We ran HSE06 on Pb substituting for Sb (next to 6 Te) in GeSb4STe6 in P-3m1 (1 in 12) (remark: doubtful: it includes the strain energy of another functional's geometry) and found that its substitution energy E_sub is -0.31 eV. We ran r2SCAN+SOC on Cd(Sn) in SnGa2La2 in P4/mbm (1/6 substitution) (remark: doubtful: it includes the strain energy of another functional's geometry) and found that its substitution energy E_sub is 0.61 eV. When Ba(La) in La2Sr2O5 in Cmce (1/8 substitution) is calculated with r2SCAN+D3(BJ)-ATM, the substitution energy E_sub is 4.33 eV. We ran HSE06 on Gd(La) in TiLaGe3 in P6_3/mmc (1/6 substitution) and found that its substitution energy E_sub is 0.65 eV. When In substituting for Ge in MgLa2GeO6 in R-3 (1 in 4) is calculated with optB86b-vdW (remark: doubtful: it includes the strain energy of another functional's geometry), the substitution energy E_sub is 3.37 eV. We ran PET-OMat-S (machine-learned potential) on Si(Al) in AlNb4C2P in P-6m2 (1/4 substitution) and found that its substitution energy E_sub is 0.00 eV. We ran HSE06 on Co substituting for Mn in θ-MnN in I4/mmm (1 in 16) and found that its substitution energy E_sub is 1.06 eV. We ran GGA-PBEsol on Sb(P) (next to 3 Cu and 6 Mn) in Mn3Cu9La2P7 in P-6 (1/14 substitution) (remark: not the ground state) and found that its substitution energy E_sub is 1.35 eV. When Mn(Mo) in Pt3Mo in P4/mmm (1/9 substitution) is calculated with vdW-DF-C09 (remark: doubtful: it includes the strain energy of another functional's geometry), the substitution energy E_sub is 0.47 eV. We ran MACE-MPA-0 (machine-learned potential) on P(N) (3-fold site) in BaN3Cl in P2_1/m (1/18 substitution) and found that its substitution energy E_sub is 1.80 eV. We ran r²SCAN on substitutional vanadium on the Ta site in Pd4TaMg3 in P4/mmm (1/4 substitution) and found that its substitution energy E_sub is 0.10 eV. We ran SevenNet-l3i5 (machine-learned potential) on Si(C) (site 1 of 3) in TiHf5C3N3 in P3m1 (1/9 substitution) and found that its substitution energy E_sub is 2.47 eV. We ran HSE06 on As(Se) (8-fold site) in zirconium(IV) selenide in P4/nmm (1/16 substitution) and found that its substitution energy E_sub is 1.27 eV. We ran WC on Zr substituting for Cu in chalcopyrite CuInS2 in I-42d (1 in 8) (remark: doubtful: it includes the strain energy of another functional's geometry) and found that its substitution energy E_sub is 0.52 eV. When Cr(Nb) in Al2Nb3C in P4_132 (1/24 substitution) is calculated with r2SCAN+rVV10 (remark: doubtful: it includes the strain energy of another functional's geometry), the substitution energy E_sub is 1.30 eV. We ran PET-OMat-S+D3(BJ) (machine-learned potential) on Hg substituting for In (next to 1 As and 3 P) in In2GaP2As in Cm (1 in 12) and found that its substitution energy E_sub is 1.06 eV.